DFT results

ZrScP4 (space group P6/mmm) was studied in LAK, where its theoretical band gap Eg equals 0.0 eV.

Within DFT (LDA), PbSnSSe (space group Pmm2) is found to have an electron effective mass of 0.17 mₑ.

Sr2PbO2S2 (space group C2/m) was studied in MACE-MPA-0 (machine-learned potential), where its volume equals 22 Å3/atom.

C3Si (space group Imm2) was studied in DFT-PBEsol, where its volume equals 9 Å3/atom.

Within DFT-HSE06, SrPdSb2O6 (space group R3) (remark: doubtful: it includes the strain energy of another functional's geometry) is found to have a heat of formation of -1.2 eV/atom.

Within GAM, HgCd3S4 (space group R3m) (on the lattice of HgZn3S4) is found to have an electron effective mass of 0.15 mₑ.

C4H7BrINTe2 (space group Cc) (+1% uniaxial strain along [001]) was studied in DFT-HSE06, where its volume equals 19 Å3/atom.

NiRhF6 (space group P-3) was studied in PET-OMat-S (machine-learned potential), where its volume equals 13 Å3/atom.

Within DFT-r2SCAN, Fe7Co3PdNi3 (space group P4mm) (remark: doubtful: it relaxed to a cell whose proportions differ from the given one's by over 8%) is found to have a D(E) averaged from about 0.4 eV below to about 0.4 eV above EF of 0.691 states/eV per atom, a spin polarisation in the vicinity of the Fermi level of -62.38 % and a highest spin magnetic moment among all atomic sites of 3.212 Bohr magnetons.

Within r²SCAN+D3(BJ), MgIn2GeN4 (space group I-42m) is found to have a theoretical band gap Eg of 1.2 eV.

Within DFT-PBEsol, EuGaPb (space group P63/mmc) is found to have a theoretical density of 8.988 g/cm³, an average nearest-neighbor distance of 2.938 angstrom, an a-axis lattice constant of 4.621 angstrom, a cell length c of 17.14 angstrom and an avg. NN distance at the Pb site (3 neighbors) of 2.830 angstrom.

Within DFT-r2SCAN, Sr2In6Sn (space group P-3m1) is found to have a heat of formation of -0.4 eV/atom.

Within HSE06@PBE, NaLiSn4Cl10 (space group I422) is found to have a theoretical band gap Eg of 3.6 eV.

Within SevenNet-l3i5 (machine-learned potential), Ga6P2AsSb3 (space group P3m1) (on the lattice of Al6P2AsSb3) is found to have an isotropic shear modulus μ (Hill approximation) of 24.12 GPa, a Hill Young's modulus EH of 61.95 GPa, an elastic stiffness constant C11 of 80.96 GPa, an elastic stiffness constant C12 of 32.79 GPa, an elastic stiffness constant C13 of 28.07 GPa and an elastic stiffness constant C33 of 90.79 GPa.

Zr2V2C3N (space group R-3m) (on the lattice of Ti2V2C3N) was studied in PET-MAD-S 1.6 (machine-learned potential), where its isotropic shear modulus μ (Hill approximation) equals 240.1 GPa, its Hill Young's modulus EH equals 599.9 GPa, its elastic stiffness constant C11 equals 685.2 GPa, its elastic stiffness constant C12 equals 216.8 GPa, its elastic stiffness constant C13 equals 275.1 GPa and its elastic stiffness constant C33 equals 689.6 GPa.

Li7Cu (space group Pmmm) was studied in PET-OMat-S (machine-learned potential) (remark: doubtful: it relaxed to a cell whose proportions differ from the given one's by over 8%), where its volume equals 18 Å3/atom.